Formula & Symmetry & Case & Functional & Remark & Enthalpy of formation [eV/atom] \\
\hline
orthorhombic PtSr$_{2}$O$_{4}$ & Cmmm, no. 65 & - & DFT (r2SCAN) & - & -2.1 \\
tetragonal Pt$_{7}$GeSi$_{6}$ & P4/mmm, no. 123 & - & BEEF-vdW & doubtful: it includes the strain energy of another functional's geometry & -0.2 \\
rhombohedral Zn$_{2}$Be$_{2}$NaP$_{3}$ & R$\bar{3}$m, no. 166 & R-3m order with 100% unlike pairs & DFT (r2SCAN) & - & -0.4 \\
tetragonal Sn$_{3}$MgO$_{4}$ & I4mm, no. 107 & - & DFT (r2SCAN) & doubtful: it includes the strain energy of another functional's geometry & -1.6 \\
monoclinic Al$_{2}$GaIn$_{3}$As$_{6}$ & Cm, no. 8 & - & hybrid DFT (HSE06) & - & -0.5 \\
tetragonal ZnRh$_{2}$Fe & P4/mmm, no. 123 & - & RPA@PBEsol & doubtful: it includes the strain energy of another functional's geometry & -0.3 \\
Mo3Fe & Pm-3n & - & hybrid DFT (HSE06) & - & 0.2 \\
cubic CrV$_{2}$Ti & Fm$\bar{3}$m, no. 225 & - & hybrid DFT (HSE06) & - & 0.4 \\
trigonal IrCo$_{2}$TiSi$_{5}$ & P3m1, no. 156 & - & PET-OMat-S (machine-learned potential) & - & -0.5 \\
trigonal Si$_{2}$S$_{3}$ & P$\bar{3}$1m, no. 162 & - & r2SCAN+rVV10 & - & -0.4 \\
tetragonal AgCrHf$_{2}$ & P4/mmm, no. 123 & - & revTPSS & - & 0.0 \\
cubic AuScCa$_{2}$S$_{6}$ & Fm$\bar{3}$m, no. 225 & - & DFT-PBEsol & - & -0.8 \\